{"compound": "clean (-111)-oriented monoclinic HfO2 surface", "system": "C atom (in C2H3O2; bonded to 3 H and C) of reacted acetic acid (split into C2H3O2 (on Hf) and H (on O)), coverage 0.76 × 10¹⁴ cm⁻²", "method": "r2SCAN on r2SCAN+rVV10 geometries", "remark": "other products may be lower", "Bader effective charge of carbon in the ground state [e]": -0.01, "C Bader charge (core-hole state, incl. hole charge) [e]": -1.12, "screening electrons gained by the adsorbate with the core hole (Bader count, which overstates charge transfer)": 0.15}
{"compound": "adsorbate-free Ru (0001) facet", "system": "C atom (in C2H6N; bonded to 3 H and N; one of 2 alike) of the adsorbed product of the step Ti(NMe2)4 → Ti(NMe2)3* + NMe2*, coverage 0.99 × 10¹⁴ cm⁻²", "method": "r2SCAN on r2SCAN+rVV10 geometries", "remark": "the product may have lower forms", "Bader effective charge of carbon in the ground state [e]": 0.31, "C Bader charge (core-hole state, incl. hole charge) [e]": -0.75, "screening electrons gained by the adsorbate with the core hole (Bader count, which overstates charge transfer)": 0.64, "range of initial-state C 1s core-level shifts among like atoms (max − min) [eV]": 0.28}
{"compound": "α-cristobalite SiO2(101) surface with 4.9 single silanol groups per nm²", "system": "C atom (in C8H19MoN2O; bonded to N and 3 C; one of 2 alike) of the adsorbed product of the step O-Mo(NtBu)2(NMe2)* + H2O → O-Mo(NtBu)2(OH)* + HNMe2 (earlier: Mo(NtBu)2(NMe2)2 binds at O-H and loses NMe2 as HNMe2), coverage 0.61 × 10¹⁴ cm⁻²", "method": "r2SCAN on r2SCAN+rVV10 geometries", "remark": "the product may have lower forms", "Bader effective charge of carbon in the ground state [e]": 0.47, "C Bader charge (core-hole state, incl. hole charge) [e]": -0.68, "screening electrons gained by the adsorbate with the core hole (Bader count, which overstates charge transfer)": 0.11, "range of initial-state C 1s core-level shifts among like atoms (max − min) [eV]": 0.28}